{"formula": "clean GaN(10-10) slab", "case": "C atom (bonded to O and W; one of 5 alike) of intact adsorbed W(CO)6, at a coverage of 1.01/nm²", "xc": "r2SCAN ΔSCF on r2SCAN+rVV10 geometries", "remark": "its lab check passed, but had no case like this; at best metastable, as a reacted form is lower; less sure, as electrons probably drifted into a level that the hole pulls down", "core-level C 1s binding energy (from the vacuum level of the adsorbate-free surface, calibrated to one measured line) [eV]": 291.98}
{"formula": "adsorbate-free Ge(100) with buckled Ge-Ge dimers in a p(2×2) arrangement", "case": "C atom (in C2H5; bonded to 2 H and C, and to Ge of the surface) of reacted GaEt3 (split into C4H10Ga (on Ge) and C2H5 (on Ge)), at a coverage of 0.78/nm²", "xc": "PBEsol ΔSCF on r2SCAN+rVV10 geometries", "remark": "its lab check passed, but had no case like this; other products may be lower", "core-level C 1s binding energy (from the vacuum level of the adsorbate-free surface, calibrated to one measured line) [eV]": 288.77}
{"formula": "(001)-oriented anatase TiO2 after surface hydroxylation (4.7 × 10¹⁴ terminal OH groups/cm²)", "case": "C atom (bonded to 3 H and C) of intact adsorbed butanal, at a coverage of 0.78/nm²", "xc": "r2SCAN ΔSCF on r2SCAN+rVV10 geometries", "remark": "the real surface's full reconstruction is left out; at best metastable, as a reacted form is lower; a bond of the surface opens", "core-level C 1s binding energy (from the vacuum level of the adsorbate-free surface, calibrated to one measured line) [eV]": 290.51}
{"formula": "monoclinic HfO2(-111) fluorinated to 18.3 F atoms/nm²", "case": "C atom (bonded to 2 C and 2 Co) of intact adsorbed dicobalt hexacarbonyl tert-butylacetylene, at a coverage of 0.76/nm²", "xc": "HSE06 ΔSCF on r2SCAN+rVV10 geometries", "remark": "its lab check passed, but had no case like this; the surface is metastable, as it has a lower form; a bond of the surface opens; less sure, as electrons probably drifted into a level that the hole pulls down", "core-level C 1s binding energy (from the vacuum level of the adsorbate-free surface, calibrated to one measured line) [eV]": 290.43}
{"formula": "clean (111) surface of iridium", "case": "C atom (in C4H10AlO; bonded to 3 H and Al) of the adsorbed product of the step AlMe2(OiPr) → AlMe(OiPr)* + Me*, at a coverage of 0.98/nm²", "xc": "r2SCAN ΔSCF on r2SCAN+rVV10 geometries", "remark": "its lab check passed, but had no case like this; the product may have lower forms", "core-level C 1s binding energy (from the Fermi level, calibrated to one measured line) [eV]": 283.04}
{"formula": "bare β-Si3N4(10-10)", "case": "C atom (in C5H7O2; bonded to H and 2 C) of reacted acetylacetone (enol) (split into C5H7O2 (on Si) and H (on N)), coverage 0.76 per nm²", "xc": "HSE06 ΔSCF on r2SCAN+rVV10 geometries", "remark": "its lab check passed, but had no case like this; other products may be lower; less sure, as electrons probably drifted into a level that the hole pulls down", "core-level C 1s binding energy (from the vacuum level of the adsorbate-free surface, calibrated to one measured line) [eV]": 291.03}
{"formula": "Ru(0001) with a quarter monolayer of atomic oxygen adsorbed at hcp hollows in a (2×2) arrangement", "case": "C atom (bonded to 4 C; one of 2 alike) of intact adsorbed 2,2,6,6-tetramethyl-3,5-heptanedione (enol), at a coverage of 0.57/nm²", "xc": "PBEsol ΔSCF on r2SCAN+rVV10 geometries", "remark": "its lab check passed, but had no case like this", "core-level C 1s binding energy (from the Fermi level, calibrated to one measured line) [eV]": 285.53}
{"formula": "symmetrically dimerized bare diamond(100)(2×1) surface", "case": "C atom (in C4H12NSi; bonded to 3 H and Si; one of 2 alike) of reacted SiMe3(NMe2) (split into C4H12NSi (on C) and CH3 (on C)), at a coverage of 0.99/nm²", "xc": "r2SCAN ΔSCF on r2SCAN+rVV10 geometries", "remark": "its lab check passed, but had no case like this; other products may be lower", "core-level C 1s binding energy (from the vacuum level of the adsorbate-free surface, calibrated to one measured line) [eV]": 289.81, "core-level C 1s binding-energy shift (relative to the substrate's own line) [eV]": -1.15, "initial-state part of the C 1s shift (relative to the substrate's own line) [eV]": -2.06, "final-state (screening) part of the C 1s shift (relative to the substrate's own line) [eV]": 0.91}
{"formula": "AlN(0001) slab with three F adatoms per four first-layer Al atoms", "case": "C atom (bonded to 2 H, O and C) of intact adsorbed EtOH, at a coverage of 1.00/nm²", "xc": "PBEsol ΔSCF on r2SCAN+rVV10 geometries", "remark": "its lab check passed, but had no case like this; the slab has an unscreened polarization field; the slab's own field lowers the top's lines by roughly 0.55 eV against the substrate's; a bond of the surface opens", "core-level C 1s binding energy (from the vacuum level of the adsorbate-free surface, calibrated to one measured line) [eV]": 292.56}
{"formula": "bare GaAs(110)", "case": "C atom (bonded to 2 H, O and C; one of 4 alike) of intact adsorbed Si(OEt)4, coverage 0.74 per nm²", "xc": "PBEsol ΔSCF on r2SCAN+rVV10 geometries", "remark": "its lab check passed, but had no case like this; less sure, as electrons probably drifted into a level that the hole pulls down", "core-level C 1s binding energy (from the vacuum level of the adsorbate-free surface, calibrated to one measured line) [eV]": 291.56}
{"formula": "bare Cu(110)", "case": "C atom (in CO; bonded to O, and to Cu of the surface) of the adsorbed product of the step CoCp(CO)2 → Co(C5H5)(CO)* + CO*, coverage 0.93 per nm²", "xc": "r2SCAN ΔSCF on r2SCAN+rVV10 geometries", "remark": "its lab check passed, but had no case like this; the product may have lower forms", "core-level C 1s binding energy (from the Fermi level, calibrated to one measured line) [eV]": 286.14}
{"formula": "hydroxylated α-Al2O3(0001) surface with 15.3 bridging OH groups per nm²", "case": "C atom (in a molecule with no bond to the surface; bonded to 3 H and N; one of 6 alike) of intact adsorbed ZrCp(NMe2)3, at a coverage of 0.73/nm²", "xc": "PBEsol ΔSCF on r2SCAN+rVV10 geometries", "remark": "its lab check passed, but had no case like this", "core-level C 1s binding energy (from the vacuum level of the adsorbate-free surface, calibrated to one measured line) [eV]": 289.55}
{"formula": "hydroxylated monoclinic ZrO2(-111) surface (4.5 bridging OH/nm²)", "case": "C atom (bonded to 3 H and C) of intact adsorbed SiMe3(OEt), at a coverage of 0.75/nm²", "xc": "PBEsol ΔSCF on r2SCAN+rVV10 geometries", "remark": "its lab check passed, but had no case like this; a bond of the surface opens", "core-level C 1s binding energy (from the vacuum level of the adsorbate-free surface, calibrated to one measured line) [eV]": 290.21}
{"formula": "fluorinated wurtzite ZnO(10-10), with 11.9 F per nm²", "case": "C atom (bonded to H and 2 C; one of 5 alike) of intact adsorbed aniline, coverage 0.75 per nm²", "xc": "PBEsol ΔSCF on r2SCAN+rVV10 geometries", "remark": "its lab check passed, but had no case like this; the surface is metastable, as it has a lower form; a bond of the surface opens", "core-level C 1s binding energy (from the vacuum level of the adsorbate-free surface, calibrated to one measured line) [eV]": 290.74}
{"formula": "amorphous InGaZnO4 with 6.9 OH per nm²", "case": "C atom (bonded to 3 H and N; one of 2 alike) of intact adsorbed (3-dimethylaminopropyl)dimethylindium, coverage 0.86 per nm²", "xc": "PBEsol ΔSCF on r2SCAN+rVV10 geometries", "remark": "its lab check passed, but had no case like this; one small patch, and a learned potential made the glass; the surface is metastable, as it has a lower form; partly dissociated, with a bond stretched by over 18%; a bond of the surface opens", "core-level C 1s binding energy (from the vacuum level of the adsorbate-free surface, calibrated to one measured line) [eV]": 290.32}
{"formula": "clean (111) surface of palladium", "case": "C atom (in C5H5Mg; bonded to H, 2 C and Mg; one of 5 alike) of reacted MgCp2 (split into C5H5Mg (on Pd) and C5H5 (on Pd)), at a coverage of 0.95/nm²", "xc": "RPBE ΔSCF on r2SCAN+rVV10 geometries", "remark": "its lab check passed, but had no case like this; other products may be lower; a charge-transfer final state, so the main line may lie higher", "core-level C 1s binding energy (from the Fermi level, calibrated to one measured line) [eV]": 284.06}
{"formula": "Si(100)-(2×1), with one NH2 and one H on each dimer, and every NH2 on the same side of the row", "case": "C atom (in C5H2F6O2; bonded to H and 2 C) of reacted hexafluoroacetylacetone (enol) (inserted into a surface Si-Si bond), coverage 0.85 per nm²", "xc": "r2SCAN ΔSCF on r2SCAN+rVV10 geometries", "remark": "its lab check passed, but had no case like this; other products may be lower", "core-level C 1s binding energy (from the vacuum level of the adsorbate-free surface, calibrated to one measured line) [eV]": 289.11}
{"formula": "clean (111) surface of aluminum", "case": "C atom (in C8H13Pt; bonded to 3 H and Pt; one of 2 alike) of the adsorbed product of the step Pt(MeCp)Me3 → Pt(MeCp)Me2* + Me*, at a coverage of 0.91/nm²", "xc": "PBEsol ΔSCF on r2SCAN+rVV10 geometries", "remark": "its lab check passed, but had no case like this; the product may have lower forms", "core-level C 1s binding energy (from the Fermi level, calibrated to one measured line) [eV]": 283.92}
{"formula": "α-cristobalite SiO2(101) with 4.9 Q³ silanols/nm²", "case": "C atom (in C8H23OSb2Si2; bonded to 2 H, O and C) of the adsorbed product of the step O-Sb(OEt)2* + Sb(SiMe3)3 → O-Sb(OEt)(Sb(SiMe3)2)* + SiMe3(OEt) (earlier: Sb(OEt)3 binds at O-H and loses OEt as EtOH), at a coverage of 0.61/nm²", "xc": "HSE06 ΔSCF on r2SCAN+rVV10 geometries", "remark": "its lab check passed, but had no case like this; the product may have lower forms; less sure, as electrons probably drifted into a level that the hole pulls down", "core-level C 1s binding energy (from the vacuum level of the adsorbate-free surface, calibrated to one measured line) [eV]": 291.87}
{"formula": "Mo(110), with half a layer of O in threefold hollows (2×1)", "case": "C atom (in C8H21N2Si; bonded to 3 H and C; one of 6 alike) of reacted SiH2(NHtBu)2 (split into C8H21N2Si (on O) and H (on Mo)), coverage 0.55 per nm²", "xc": "r2SCAN ΔSCF on r2SCAN+rVV10 geometries", "remark": "its lab check passed, but had no case like this; other products may be lower", "core-level C 1s binding energy (from the Fermi level, calibrated to one measured line) [eV]": 284.61}
{"formula": "adsorbate-free β-Ga2O3(010)", "case": "C atom (bonded to 3 H and C) of intact adsorbed EtOH, at a coverage of 0.73/nm²", "xc": "HSE06 ΔSCF on r2SCAN+rVV10 geometries", "remark": "its lab check passed, but had no case like this; the surface is metastable, as it has a lower form", "core-level C 1s binding energy (from the vacuum level of the adsorbate-free surface, calibrated to one measured line) [eV]": 290.90}
{"formula": "clean (110) surface of tungsten", "case": "C atom (bonded to 2 H and 2 C; one of 2 alike) of intact adsorbed trimethyl(pyrrolidino)silane, at a coverage of 0.88/nm²", "xc": "RPBE ΔSCF on r2SCAN+rVV10 geometries", "remark": "its lab check passed, but had no case like this", "core-level C 1s binding energy (from the Fermi level, calibrated to one measured line) [eV]": 285.50}
{"formula": "bare cubic TaN(100), distorted", "case": "C atom (in C12H30N4W; bonded to N and 3 C; one of 2 alike) of reacted W(NtBu)2(NMe2)2 (split into C10H24N3W (on N and Ta) and C2H6N (on Ta)), coverage 0.65 per nm²", "xc": "r2SCAN ΔSCF on r2SCAN+rVV10 geometries", "remark": "its lab check passed, but had no case like this; the thin slab distorts; the surface is metastable, as it has a lower form; the slab is probably too thin, so it may be 0.4 eV off; other products may be lower; the hole is probably overscreened in this small cell", "core-level C 1s binding energy (from the Fermi level, calibrated to one measured line) [eV]": 286.69}
{"formula": "clean (111) surface of platinum", "case": "C atom (in CH3; bonded to 3 H, and to Pt of the surface; one of 3 alike) of the adsorbed product of the step AlMe2* → AlMe* + Me* (earlier: AlMe3 monomer dissociates at its bond to Me), at a coverage of 0.94/nm²", "xc": "r2SCAN ΔSCF on r2SCAN+rVV10 geometries", "remark": "its lab check passed, but had no case like this; one Me had left the Al atom beforehand, which the equation doesn't show; the program warned about the relaxation's electronic state; the product may have lower forms", "core-level C 1s binding energy (from the Fermi level, calibrated to one measured line) [eV]": 282.87}